We ran GGA-PBE on neutral V$_{\mathrm{Ru}}$ (site 3 of 5) in TiTaNb$_{3}$Ru$_{5}$ in Pm, No. 6 (30-atom host supercell) (remark: doubtful: the average over energy may be far from the value at the Fermi level itself, and can even change the other way) and found that its electronic density of states near the Fermi level (within about 0.4 eV) is 0.638 states/eV per atom.
When CuBiOTe in P4/nmm, No. 129 is calculated with GGA-PBE, the electronic density of states near the Fermi level (within about 0.4 eV) is 0.121 states/eV per atom.
We ran PW91 on L10 CuNi (remark: doubtful) and found that its electronic density of states near the Fermi level (within about 0.4 eV) is 1.073 states/eV per atom.
When Zr substituting for Hf in rock-salt HfC in Fm-3m (1 in 16) is calculated with GGA-PBEsol (remark: doubtful), the electronic density of states near the Fermi level (within about 0.4 eV) is 0.143 states/eV per atom.